Simulation summary

Formula  Case  Theory  Remark  Quadrupole coupling C_Q of ¹¹⁵In [MHz]  Field-gradient asymmetry η
a-InGaZnO4 (cooling rate 3 K/ps)  In atom (with a share of the trapped electrons; neighbours O at 2.19, 2.31, 2.32 and 2.33 Å; nearest metal In at 2.95 Å; 4.58 Å from the defect) at interstitial H (charge -1; as a hydroxyl; nearest metals In at 2.5 Å, Zn at 2.6 Å, In at 2.6 Å, Ga at 2.8 Å and Zn at 2.8 Å)  LAK on r2SCAN geometries  such values missed their lab check, which had only other elements; a learned potential made the glass; it may ionize in a larger cell; metals trap two of the electrons, and in HSE06 such forms are almost never as stable as charge +1; the sign means little, as η is near 1  335  0.96